First-principles data

PET-OMat-S (machine-learned potential) predicts that HfSiSe (P4/nmm) (-2% biaxial strain in the (001) plane) (remark: doubtful: it relaxed to a cell whose proportions differ from the given one's by over 8%; without LO-TO splitting) has a highest-frequency Γ mode without LO–TO splitting of 350 cm⁻¹.
DFT (PBE) gives tetragonal Zr₂SnTiO₈ (I4̄2m) a density of 5.815 g/cm³, a mean NN distance of 1.989 angstrom, a unit cell dimension a of 5.068 angstrom, a c of 10.61 angstrom and a mean distance d_avg of the 4 nearest atoms from the Ti site of 1.868 angstrom.